Calculated properties

Ga2Al3P5 (C2), (100) surface, 17.3 Å film by HSE03 → ionization energy 5.49 eV
Ga3N2P (Imm2, No. 44), (100) face, 6.8-Å-thick slab by BEEF-vdW → ionization energy 5.67 eV